According to HSE06, Cd2OSe in P3m1 (at 1 GPa) has a min. optical phonon freq. at Γ (imag. as negative) of 37.72 cm^-1. At the PBEsol level, ZrTi2AgN (zirconium titanium silver nitride) in P4/mmm (+1% strain applied along the [110] axis) shows a min. optical phonon freq. at Γ (imag. as negative) of 119.2 cm^-1. At the GAM level, MgPdCuSi in F-43m shows a min. optical phonon freq. at Γ (imag. as negative) of 167.6 cm^-1. According to PBEsol, ordered Ga0.5Al0.5As0.75Sb0.25 in R3m has a min. optical phonon freq. at Γ (imag. as negative) of 43.51 cm^-1, an average lattice thermal conductivity at 300 K of 23.38 W/m·K, a phonon thermal conductivity perpendicular to the c-axis at 300 K of 27.70 W/m·K and a direction-averaged lattice contribution to the thermal conductivity at 300 K with every element isotopically pure of 23.69 W/m·K. According to HSE06+D3(BJ), 1T-vanadium disulfide in P-3m1 has a min. optical phonon freq. at Γ (imag. as negative) of 206.5 cm^-1. According to LDA, InMgBr2Cl in P4/mmm (+2% strain applied along the [110] axis) has a min. optical phonon freq. at Γ (imag. as negative) of -38.73 cm^-1. According to PET-OMAD-S+D3(BJ) (machine-learned potential), AlGa2NP2 in I-4m2 has a min. optical phonon freq. at Γ (imag. as negative) of 104.8 cm^-1, an average lattice thermal conductivity at 300 K of 27.29 W/m·K, a phonon thermal conductivity perpendicular to the c-axis at 300 K of 30.32 W/m·K and a direction-averaged lattice contribution to the thermal conductivity at 300 K with every element isotopically pure of 27.82 W/m·K. At the SevenNet-l3i5 (machine-learned potential) level, HgCu2SiSeS2Te in Cm (ε = -1.5% along [100], all other strain components zero) shows a min. optical phonon freq. at Γ (imag. as negative) of 20.98 cm^-1. At the PBEsol level, AlB2-type titanium diboride in P6/mmm shows a min. optical phonon freq. at Γ (imag. as negative) of 525.8 cm^-1. At the LDA level, lead dioxide in Pnnm shows a min. optical phonon freq. at Γ (imag. as negative) of 16.72 cm^-1. At the r2SCAN level, ordered In0.25Ga0.25Al0.5Sb0.5As0.5 in Cm (ε = +3.6% along [010], all other strain components zero) shows a min. optical phonon freq. at Γ (imag. as negative) of 45.16 cm^-1. At the HSE06 level, V2BaAs2O11 in R-3m shows a min. optical phonon freq. at Γ (imag. as negative) of -609.2 cm^-1.